First-principles data

At the r2SCAN level, an O atom (neighbours Zn at 1.92 Å (which has 3 O), Ga at 2.10 Å (5 O), In at 2.10 Å (5 O), In at 2.58 Å (6 O); 3.3 Å from the defect) at an O vacancy (charge 0; the missing O was bonded to 1 In, 1 Ga and 1 Zn; nearest metals Ga at 1.5 Å, In at 1.7 Å, Zn at 2.3 Å, In at 3.2 Å and Zn at 3.4 Å) in In-Ga-Zn oxide (amorphous, 4:2:3 metal atomic ratio) (remark: not checked against measurements; a learned potential made the glass; with the core hole its sign may differ) shows an initial-state O 1s binding-energy shift (relative to its element's mean in the defect-free film) of 0.18 eV and an initial-state O 1s binding-energy shift (relative to the same atom without the defect) of 0.39 eV.

At the LAK + defect scattering theory level, off-center O on Si's site in NiSi (space group Pnma) (remark: not checked against measurements) shows a residual resistivity in the dilute limit (averaged over directions) of 31.9 μΩ cm per at.%.

According to LAK with a full core hole on r²SCAN geometries, an O atom (neighbours Ga at 1.94 Å (which has 4 O), Ga at 1.94 Å (4 O), Zn at 2.11 Å (4 O), In at 2.24 Å (5 O); 3.72 Å from the defect) at an O vacancy (charge +2; the missing O was bonded to 2 In, 1 Ga and 1 Zn; nearest metals Ga at 2.1 Å, In at 2.3 Å, Zn at 2.5 Å, In at 2.7 Å and Ga at 3.6 Å) in In-Ga-Zn oxide (amorphous, 1:3:2 metal atomic ratio) (broadening of 1 eV, energy axis shifted so the ZnO peak matches experiment) (remark: such values missed their lab check; a learned potential made the glass; includes a lasting rearrangement of the glass) has an onset of the O K-edge absorption (where the cross-section reaches 0.25 Mb) of 532.74 eV, a centroid of the O K-edge absorption (over 528 to 548 eV) of 538.52 eV, a peak energy of the O K-edge absorption (1st of 3 peaks) of 535.1 eV, a peak energy of the O K-edge absorption (2nd of 3 peaks) of 538.1 eV and a peak energy of the O K-edge absorption (3rd of 3 peaks) of 545.7 eV.

At the r²SCAN+rVV10 with HSE06 band edges level, a molybdenum interstitial (Mo_{i}) in zinc-blende InAs (growth conditions chosen to minimise the dopant's formation energy, Mo chemical potential -0.04 eV referenced to the element) (remark: a lower state may be missing; the defect may not keep this charge in a larger cell; an unsure finite-size correction; not checked against measurements) shows a formation energy with Fermi level at valence band top (charge +4) of 3.21 eV.

According to HSE06 on r²SCAN geometries, an O atom (bonded to 2 In and 1 Ga; 2.95 Å from the defect) at an O vacancy (charge +2; the missing O was bonded to 4 In; nearest metals In at 2.0 Å, In at 2.3 Å, In at 2.4 Å, In at 2.4 Å and Ga at 3.3 Å) in In-Ga-Zn oxide (amorphous, 3:1:2 metal atomic ratio) (remark: such values missed their lab check; a learned potential made the glass; includes a lasting rearrangement of the glass) has a quadrupole coupling C_Q of ¹⁷O of 6.45 MHz.

According to ωB97M-V//ωB97X-D3(BJ), the gas-phase dissociative ionization e⁻ + Al(MeCp)Me → AlMe⁺ + MeCp + 2 e⁻ (remark: not checked against measurements) has a thermochemical threshold energy at 0 K of 9.58 eV.

At the LAK on r²SCAN geometries level, an O atom (bonded to 4 In; 3.32 Å from the defect) at an O vacancy (charge 0; the missing O was bonded to 3 In; nearest metals In at 1.9 Å, In at 2.4 Å, In at 3.1 Å, In at 3.7 Å and In at 3.8 Å) in In2O3 (amorphous) (remark: such values missed their lab check; a learned potential made the glass; the structure isn't a minimum in HSE06; it may ionize in a larger cell; includes a lasting rearrangement of the glass) shows a quadrupole coupling C_Q of ¹⁷O of -2.24 MHz.

At the r²SCAN+rVV10 level, the reaction Cl* + H* → HCl(g) (recombinative desorption) at the two atoms of one dimer (Si-Cl and Ge-H) on otherwise Cl-passivated Si(001)-2×1 surface (in-plane supercell area 2.36 nm²) shows a zero-point correction to the activation barrier of -0.05 eV and a zero-point correction to the reaction energy (to the separated products) of -0.07 eV.

According to PBEsol ΔSCF on HSE06 geometries, a Si atom (bonded to 3 Si at 2.30 to 2.41 Å; 0.0 Å from the defect's centre; 1.0 Å into the Si from the interface) at a Si dangling bond (backed by three Si, a centre of the Pb family) (charge -1; 1.0 Å into the Si from the interface) in a stack of nitrided SiO2 on (001) silicon (remark: atoms' shifts narrowly missed their lab check; one small model of the interface; the frozen core made Si's shifts 12% too large in test molecules) has a core-level Si 2p binding-energy shift (relative to the same atom without the defect) of -1.31 eV, an initial-state part of the Si 2p shift (relative to the same atom without the defect) of -0.99 eV and a final-state (screening) part of the Si 2p shift (relative to the same atom without the defect) of -0.32 eV.

According to r²SCAN+rVV10, a Sn atom (in C4H13N2Sn; bonded to H and 2 N, and to O of the surface) of the adsorbed product of the step O-Sn(NMe2)3* → O-SnH(NMe2)2* + MeN=CH2 (earlier: Sn(NMe2)4 binds at O-H and loses NMe2 as HNMe2) on α-cristobalite SiO2 (101) with silanol number αOH = 4.9 nm⁻² (single silanols) (at a coverage of 0.61/nm²) (remark: the product may have lower forms) has a bond length Sn-H of 1.71 Å, a shortest bond length Sn-N of 2.04 Å, a longest bond length Sn-N of 2.05 Å, a bond length Sn-O (to the surface) of 1.95 Å and a height above the adsorbate-free surface's top heavy atom of 1.5 Å.

According to r2SCAN, an oxygen-site vacancy (V_{O}) in monoclinic ZrO2 (space group P21/c, no. 14) (O site in a shell of 3 Zr, mean radius 2.09 Å, charge states +2 and +1 with net moments of 0 μB and 1 μB respectively) (remark: such barriers missed their lab check, and real ones can be far lower) has a Marcus capture barrier (electron capture at charge +2) of 0.01 eV.

At the PBE0-D3(BJ)/SMD//B3LYP-D4 level, the aqueous cleavage of the Si-O bond of Si(C2H5)(OH)2-OSiH3 (a cluster model of a low-k film or a silane's monolayer) by water (+3 explicit H2O, pure H2O, associative) (remark: this method missed its lab check) shows a Gibbs energy barrier at 25 °C (largest rise from the reactants or any minimum reached first) of 105.1 kJ/mol and a log10 of the Eyring rate per bond in s⁻¹ (25 °C, in pure water) of -5.6.

According to transition-state theory on r²SCAN+rVV10, the reaction Si-Si + H2 → Si-H + H-Si of one molecule with one Si-Si bond in amorphous hydrogenated silicon carbide (a-SiC:H) containing 42 at.% hydrogen (Si40C44H60 model) (at one 2.49 Å bond picked for a low product, with the attacked Si bonded to 3 C and 1 Si, and the leaving Si to 1 H, 2 C and 1 Si at angles of 96°, 107° and 119° to the bond) (remark: not checked against measurements; the glass is a bond-switching model; other bonds change too; may be several orders of magnitude too high; no tunnelling or back reaction) has a log10 of the rate constant in s⁻¹ (once the molecule is beside the bond, 25 °C) of 0.2 and a log10 of the rate per bond in s⁻¹ (in equilibrium with the gas at 1 bar, 25 °C) of -27.4.

At the r²SCAN + T-matrix and Boltzmann transport level, H on Sb's site in AlSb (space group F-43m) (charge -2, H relaxed off the site, like an interstitial beside a vacancy, no free-carrier scattering, 1e20 defects/cm³) (remark: this method missed its lab check on dopants that give free carriers; rough, as an atom is too loosely held to be harmonic) shows a lattice thermal conductivity at 300 K (with only the defect's mass change) of 31.0 W/(m K).

According to r²SCAN+rVV10 on rev-vdW-DF2 geometries, an ordered monolayer of the thiol C11H24S (R-SH → RS* + H*, R = undecyl, H* on a surface anion) on bare α-Al2O3(0001) (remark: this kind of calculation missed its lab check) has a packing density with the lowest energy per molecule (out of 2.56, 3.41 and 5.11) of 2.56 molecules/nm².

At the HSE06 level, Mg2Rh5GeB2 (space group P4/mbm, no. 127) (after r2SCAN structural relaxation) shows a mean Fermi velocity of 5.94 ×10⁵ m/s.

According to r²SCAN+rVV10//rev-vdW-DF2, SiBrCl2* → SiBrCl* + Cl* on the Si-terminated Mo3Si(110) surface (remark: not checked against measurements) has a reaction energy (each species adsorbed separately) of 0.10 eV.

At the PBE0-D3(BJ)/SMD//B3LYP-D4 level, the oxidation of SiH(SiH3)2-SiH3 (a cluster analogue of silicon) at its Si-Si linkage by H2O2 plus NH3 in aqueous media (3 extra explicit H2O, preassociated etchant at 1 mol/L, multistep oxidation) (remark: this method missed its lab check) shows a Gibbs energy of the reactant complex relative to the separated reactants (25 °C) of 28.7 kJ/mol, a Gibbs energy of the first transition state relative to the separated reactants (Si-O forms, 25 °C) of 55.0 kJ/mol, a Gibbs energy of the intermediate relative to the separated reactants (with the bond whole, 25 °C) of 45.0 kJ/mol, a Gibbs energy of the second transition state relative to the separated reactants (Si-O forms, Si-Si breaks, O-O breaks and H transfer, 25 °C) of 77.0 kJ/mol and a Gibbs energy of the product complex relative to the separated reactants (25 °C) of -433.6 kJ/mol.

At the r²SCAN + T-matrix and Boltzmann transport level, an oxygen substitutional on phosphorus (O_{P}) in zinc-blende BP (space group F-43m, no. 216) (+1 charge state, 1 × 10²⁰ defects per cm³, at 300 K within the relaxation time approximation, excluding scattering by free carriers) (remark: this method missed its lab check on dopants that give free carriers) shows a phonon frequency (below which 50% of the heat is carried) of 3.6 THz and a phonon mean free path (below which 50% of the heat is carried) of 670 nm.

According to LC-ωPBE-D3(BJ)/SMD//B3LYP-D4, the aqueous cleavage of the Si-O bond of Si(CH(CH3)2)(OH)2-OSiH3 (a cluster model of a low-k film or a silane's monolayer) by HF2⁻ (3 extra explicit H2O, [etchant] = 1 M, associative pathway) (remark: this method missed its lab check) has a Gibbs energy barrier at 25 °C (largest rise from the reactants or any minimum reached first) of 72.4 kJ/mol and a log10 of the Eyring rate per bond in s⁻¹ (25 °C, 1 mol/L of etchant) of 0.1.

According to r²SCAN+rVV10//rev-vdW-DF2, the surface reaction AlBr(ads) → Al(ads) + Br(ads) on W(110) (remark: the same calculation in rev-vdW-DF2 missed its lab check; an earlier saddle may be higher) has an activation barrier from the adsorbed reactant of 0.25 eV and an energy of the transition state relative to the gas-phase reactant of -3.16 eV.

At the PBE0-D3(BJ) level, the gas-phase reaction ZrF(NMe2)3 → ZrF(NMe2)2 + NMe2 (remark: not checked against measurements) shows a bond dissociation enthalpy at 298 K of 351.2 kJ/mol and a reaction entropy at 298 K and 1 bar of 187 J/(mol K).

According to r²SCAN+rVV10, Ir(111) with adsorbed HF and no other surface species or termination layer (molecularly adsorbed at 0.98 per nm²) has a shortest nonbonded distance from adsorbate F to surface Ir of 2.73 Å and a largest change in F-H bond length on adsorption of 0.012 Å.

At the ωB97M(2)//PBE0-D3(BJ) level, the gas-phase reaction Al(CH3CH(CH2)CH3)2Br → Al(CH3CH(CH2)CH3)(CH3)Br + CH3CHCH2 (remark: the same calculation in ωB97M-V missed its lab check on main-group barriers) shows an activation enthalpy at 298 K (one step) of 154.8 kJ/mol.

According to rev-vdW-DF2, CH2NH* → CHNH* + H* on the Si-terminated CoSi2(111) surface (remark: this method missed its lab check) has an activation barrier from the adsorbed reactant of 0.97 eV and an energy of the transition state relative to the gas-phase reactant of -0.66 eV.

According to rev-vdW-DF2, a substitutional Mg impurity at a lattice site 4.1 Å beneath the (111) surface of Cu (remark: this method missed its lab check on pure metals) has a substitution energy (Mg taken from solid Mg, Cu returned to solid Cu) of -0.09 eV.

According to DD-RSH-CAM, a boron substitutional on zirconium (B_{Zr}) in HfZrO4 (space group P21, no. 4) (ordered alloy) (remark: this method missed its lab check on levels) has a zero phonon line (electron capture at charge 0) of 4.92 eV, a relaxation energy (electron capture at charge 0) of 1.47 eV, a mean phonon energy (electron capture at charge 0) of 55 meV, a lower bound on the Huang Rhys factor (electron capture at charge 0) of 26.5, a classical barrier to nonradiative capture (electron capture at charge 0) of 2.03 eV and an emission peak if radiative (electron capture at charge 0) of 3.45 eV.

At the scalar-relativistic r²SCAN level, an isolated pair of neutral Sr and Pd atoms (lowest electronic state found, spin-unrestricted) shows a net number of unpaired spins (0.3 Å apart) of 2, a net number of unpaired spins (0.4 Å apart) of 2, a net number of unpaired spins (0.45 Å apart) of 4, a net number of unpaired spins (0.5 Å apart) of 0.00, a net number of unpaired spins (0.6 Å apart) of 2 and a net number of unpaired spins (0.7 Å apart) of 2.

At the HSE06 level, a carbon-site vacancy complexed with a boron substitutional on silicon (V_{C}–B_{Si}) in 4H-SiC (4H polytype, charge 0, spin 1/2, on the hexagonal site of C and the quasi-cubic site of Si, about Cs symmetry, nucleus: Si with 4 C at 1.88 Å, 3.04 Å from the atom with the most spin) (remark: the isotropic part lacks core polarization) shows an isotropic ²⁹Si hyperfine coupling a of -24.1 MHz and an axial ²⁹Si hyperfine coupling b (A∥ = a + 2b) of -2.14 MHz.

According to rev-vdW-DF2, CH3N(CH2)CH2 adsorbed on the Mo (110) facet has a net Bader charge on the adsorbate of -0.76 e, a work function change on adsorption (one adsorbate per 1.12 nm²) of -0.90 eV and a highest harmonic wavenumber of the adsorbate of 3030 cm-1.

According to r2SCAN, a Zn atom (bonded to 4 O; 3.75 Å from the defect) at an O vacancy (charge +2; the missing O was bonded to 4 Zn; nearest metals Zn at 2.2 Å, Zn at 2.3 Å, Zn at 2.5 Å, Zn at 2.6 Å and Zn at 2.7 Å) in In-Ga-Zn oxide (amorphous, 1:3:6 metal atomic ratio) (remark: not checked against measurements; a learned potential made the glass; without the cell's charged background, about 0.2 eV higher per unit of positive charge; with the core hole its sign may differ) has an initial-state Zn 1s binding-energy shift (relative to its element's mean in the defect-free film) of 0.38 eV and an initial-state Zn 1s binding-energy shift (relative to the same atom without the defect) of 0.37 eV.

According to ωB97M-V//ωB97X-D3(BJ), the gas-phase dissociative electron attachment e⁻ + WF5(SMe) → WF5⁻ + SMe (remark: not checked against measurements; far from the other functionals) has a thermochemical threshold energy at 0 K of -0.22 eV.